DFT (PBEsol) gives one adsorbed Rh atom at an A-type step (square microfacet) of Rh(111) with an alternating Rh–Mg step edge (remark: the same calculation in r2SCAN+rVV10 missed its lab check on metal adatoms; the adatom is metastable, as it's lower once it enters or rearranges the surface; the added element's arrangement is assumed) an adsorption energy at the step's foot, from the free atom (negative if bound) of -6.181 eV.
RPBE gives a single Mo adatom at a close-packed step on Mo(110) (remark: the same calculation in r2SCAN+rVV10 missed its lab check on metal adatoms) an adsorption energy at the step's foot, from the free atom (negative if bound) of -5.140 eV.